β-Ga2O3 (C2/m), N on O's site next to interstitial Ga, charge 0, on the O site with 3 Ga at 1.84 to 1.94 Å, atom: Ga with 3 O at 1.88 to 2.15 Å, 1 N at 1.93 Å and 1 Ga at 2.23 Å, part of the defect by HSE06 ΔSCF on r2SCAN geometries (remark: such values missed their lab check, which had only other elements) => Ga 2p XPS chemical shift vs. the mean of all gallium sites in the defect-free crystal -1.00 eV
a-InGaZnO₄ at a low density of 5.53 g/cm³, Ga atom (neighbours O at 1.81, 1.84, 1.86 and 1.87 Å; nearest metal Zn at 2.88 Å), defect-free quenched configuration #4 by r2SCAN ΔSCF (remark: not checked against measurements; a learned potential made the glass) => EB(Ga 2p) − ⟨EB(Ga 2p, defect-free film)⟩ -0.33 eV
wurtzite GaN (P63mc), interstitial O, charge 0, atom: Ga with 1 O at 1.81 Å and 3 N at 1.91 to 1.94 Å, 1.8 Å from the defect by PBEsol ΔSCF on r2SCAN geometries (remark: such values missed their lab check, which had only other elements) => ΔEB(Ga 2p) relative to the perfect crystal 0.02 eV
In-Ga-Zn oxide (amorphous, 1:1:4 metal atomic ratio), Ga atom (with a share of the trapped electrons; neighbours O at 1.98, 2.04, 2.06 and 2.09 Å; nearest metal Zn at 2.57 Å; 1.59 Å from the defect) at an O vacancy (charge 0; the missing O was bonded to 1 In, 1 Ga and 2 Zn; nearest metals Ga at 1.6 Å, Zn at 1.7 Å, In at 2.4 Å, Zn at 2.6 Å and Zn at 3.3 Å) by LAK ΔSCF on r2SCAN geometries (remark: not checked against measurements; a learned potential made the glass) => EB(Ga 2p) − ⟨EB(Ga 2p, defect-free film)⟩ -0.24 eV